DFT results

ordered In₀.₅Al₁.₅PBi [Amm2] by PBEsol → cell volume per atom 26.8 Å^3/atom
Hf4InAl [P-6m2] by r2SCAN → cell volume per atom 20.7 Å^3/atom
In4As3Sb [R3m], -1% biaxial strain in the (0001) plane by GFN1-xTB (tight binding) → cell volume per atom 29.4 Å^3/atom
ordered Hf₀.₅Zr₀.₅N [I4₁/amd] by SevenNet-0 (machine-learned potential) → cell volume per atom 12.0 Å^3/atom
MgSc₂GeO₆ [P3̄m1] by GAM → cell volume per atom 12.7 Å^3/atom
Rb₄H₄TeS₃ [Cm] by PBEsol → cell volume per atom 24.6 Å^3/atom
Sr4SSe3 [R-3m] by r2SCAN+D3(BJ) → cell volume per atom 29.5 Å^3/atom
HfTe [P-6m2], at 8 GPa by TM → cell volume per atom 21.2 Å^3/atom
BeHgS₂ [P4̄m2] by PBEsol → cell volume per atom 19.1 Å^3/atom
YCuTe2 [P-3m1] by r2SCAN → cell volume per atom 26.1 Å^3/atom
Mo8CuAg [P-1] by PBEsol → cell volume per atom 15.2 Å^3/atom
Al₃P₂As [Imm2], (001)-plane biaxial strain: +0.8% by GFN1-xTB (tight binding) → cell volume per atom 21.6 Å^3/atom